{"formula": "triclinic C26H24N2O6", "sg": "P-1, #2", "xc": "r²SCAN+rVV10", "average QTAIM charge of C [e]": 0.17, "average QTAIM charge of H [e]": 0.13, "average QTAIM charge of O [e]": -1.02, "average QTAIM charge of N [e]": -0.71}
{"formula": "cubic vanadium", "sg": "Pm-3n, #223", "xc": "DFT (r2SCAN)", "average QTAIM charge of V [e]": 0.00}